DFT results

bare Ru(0001) slab, reaction MoO2Cl2 → MoO2Cl* + Cl* at a full inhibitor layer of pyridine (bound by pyridine → pyridine*; 2.5 per nm²), less one molecule per cell,, lateral cell area: 1.57 nm² by rev-vdW-DF2//r2SCAN+rVV10 (remark: not checked against measurements) => reaction energy (from the separated reactants to the adsorbed products) -3.57 eV
the reaction MoH* → Mo* + H* on Mo(110) by rev-vdW-DF2 (remark: this method puts whole depositions too far uphill) => reaction energy (each species adsorbed separately) -0.17 eV
α-cristobalite SiO2(101) surface with 4.9 single silanols/nm², etch step (*O)3Zr(OH) + HCl(g) → (*O)3ZrCl + H2O(g) (HCl replacing OH; Zr in place of the reacting Si atom), periodic slab with a lateral area of 1.63 nm² by RPBE//r2SCAN+rVV10 (remark: not checked against measurements) => reaction energy (from the separated reactants to the separated products) -0.45 eV, reaction energy (from the separated reactants to the adsorbed products, before desorption) -0.75 eV, desorption energy of the gaseous product 0.30 eV
CH3CH2CH2* → CH3CH2CH* + H* on the Si/Ti-terminated C54-TiSi2(131) surface (lattice parameters a < b < c) by rev-vdW-DF2 (remark: not checked against measurements) => reaction energy (each species adsorbed separately) -0.08 eV
the reaction HCOOH* → CHOH* + O* on Rh(111) precovered with 6.0 Cl per nm², 1.01 nm² cell by RPBE//rev-vdW-DF2 (remark: not checked against measurements) => reaction energy (each species adsorbed separately) 0.96 eV
Co(PF2)* → Co* + PF2* on the Al/Co-terminated (110) surface of CoAl by optB88-vdW//rev-vdW-DF2 (remark: this method puts whole depositions too far uphill; the program warned about an electronic state) => reaction energy (each species adsorbed separately) -0.57 eV
CCHCHC* → 2 CHC* on Ni(111) by rev-vdW-DF2 (remark: not checked against measurements) => reaction energy (each species adsorbed separately) 0.29 eV
the reaction C2H5* → CH3CH* + H* on W(110) by rev-vdW-DF2 (remark: not checked against measurements) => reaction energy (each species adsorbed separately) -0.49 eV
the reaction CH2N(CH2)NH2* → CH2NCH2* + NH2* on Ir(111) by optB88-vdW//rev-vdW-DF2 (remark: not checked against measurements) => reaction energy (each species adsorbed separately) -0.57 eV
silicon (100)-(2×1) with a single fluorine on each dimer atom, etch step F2(g) → F (on a further Si and a further Si) + F (on a further Si), with the surface's Si-Si parted (the first reaction of F2 near the Si-Si back bond of (*Si)SiF3; once the site has reacted with 2 F2; Ge in place of one of the site's Si neighbours), lateral cell area of 1.18 nm² by HSE06-D3(BJ)//r2SCAN+rVV10 (remark: not checked against measurements; a ligand bridges two atoms, which the equation doesn't show) => reaction energy (from the separated reactants to the product) -5.51 eV